First-principles data

trigonal InGeSbO6 (P312)
functional: diffusion Monte Carlo on cohesion (with LDA's fixed nodes)
cohesive energy by diffusion Monte Carlo: 4.74 eV per atom

Li6Ta4Mn5H30 (I-4)
functional: r²SCAN
computed band gap: 0.00 eV

tetragonal manganese iron carbide Mn4Fe4C (I4/mmm)
functional: r²SCAN
shear modulus: 77.1 GPa
Young's modulus: 201 GPa

monoclinic titanium tantalum nitride TiTa3N6 (Cm)
functional: r²SCAN
magnetic moment: 0.00 μB per atom

EuYBiAuO6 (P-1)
functional: r²SCAN
remark: the magnetic order is undecided
magnetic moment: 0.60 μB per atom

hexagonal Ge3MoN3 (P-62m)
functional: r²SCAN
density: 5.89 g/cm³
energy above competing phases: 167 meV/atom
cohesive energy: 4.61 eV/atom
states at Fermi level: 0.12 per eV per atom

Li8Ba4Fe4Al4As11P (Cmm2)
functional: r²SCAN
volume: 20.3 Å³ per atom

monoclinic scandium molybdenum oxide ScMoO2 (P2_1/m), NM calculation
functional: r²SCAN
formation energy: -2.60 eV per atom

tetragonal ordered Rb0.5K1.5NaAlH6 (P4/nmm)
functional: r²SCAN
computed band gap: 2.99 eV

orthorhombic vanadium chromium hydride V2CrH6 (Immm)
functional: r²SCAN
largest atomic moment: 2.34 μB
magnetisation: 0.00 T
size of the spin polarisation at Fermi level: 0.00 %

hexagonal Ti2Mn3Al intermetallic (P6_3/mmc), (10-11) facet, NM calculation
functional: GGA-PBEsol
surface energy: 2.97 J/m²

tetragonal lithium barium bismuth oxide LiBa2BiO(101) surface (P4/mmm)
functional: r2SCAN+rVV10
surface energy: 0.45 J/m²

orthorhombic mercury beryllium telluride HgBeTe2(120) surface (Pna2_1)
functional: r2SCAN+rVV10
surface energy: 0.35 J/m²

Sr2FeRuO6 (C2/m)
functional: r²SCAN
largest atomic moment: 3.78 μB
magnetisation: 0.00 T
lead of parallel spins over the best other order: -90 meV per magnetic atom

monoclinic Zn4PF5 (P2), NM calculation
functional: r2SCAN+rVV10
computed least direct gap: 1.04 eV

trigonal HgSeS3 (P3_1)
functional: r²SCAN
volume: 25.7 Å³ per atom

cubic tantalum iridium indium boride TaIr12In3B2 (Pn-3m)
functional: r²SCAN
volume: 14.5 Å³ per atom

tetragonal barium magnesium oxide BaMg3O4 (P4/nmm)
functional: r²SCAN
volume: 12.6 Å³ per atom

tetragonal Fe2NiPdAl4 intermetallic (P4/mmm)
functional: r2SCAN+rVV10
largest atomic moment: 2.42 μB
magnetisation: 0.10 T
size of the spin polarisation at Fermi level: 19 %
lead of parallel spins over the best other order: -114.5 meV per magnetic atom

monoclinic SrNiAg intermetallic (P2_1/m)
functional: r²SCAN
volume: 24.6 Å³ per atom

tetragonal magnesium cobalt iron oxide Mg4CoFe10O20 (I4_1/a)
functional: HSE
magnetic moment: 0.00 μB per atom

orthorhombic copper gallium rhodium sulfide CuGa2RhS5 (Cmcm)
functional: r2SCAN+rVV10
volume: 19.5 Å³ per atom

HfV2O5 (P21/c)
functional: r2SCAN+U
largest atomic moment: 1.49 μB
magnetisation: 0.00 T
lead of parallel spins over the best other order: -9 meV per magnetic atom

monoclinic Ti2MoCr intermetallic (C2/m)
functional: r²SCAN
formation energy: -0.04 eV per atom

trigonal GeTc2O6 (P-31m)
functional: HSE
computed band gap: 3.03 eV

triclinic BaRh2SiS6 (P-1)
functional: r²SCAN
volume: 22.4 Å³ per atom

orthorhombic Pt2GaSe5F (Pnma)
functional: r2SCAN+rVV10
magnetic moment: 0.00 μB per atom

monoclinic Bi2TeSe6 (C2)
functional: r2SCAN+rVV10
formation energy: -0.24 eV per atom

FeNiSi (Pnma)
functional: GGA-PBEsol
shear modulus: 90 GPa
Young's modulus: 238 GPa

orthorhombic Fe32AsSe8S23 (Cmm2)
functional: r²SCAN
formation energy: -0.49 eV per atom

hexagonal Pd3Cd intermetallic (P6_3/mmc)
functional: r²SCAN
bulk modulus: 152 GPa

monoclinic indium selenide InSe(100) surface (C2/m)
functional: r2SCAN+rVV10
ionization energy: 5.59 eV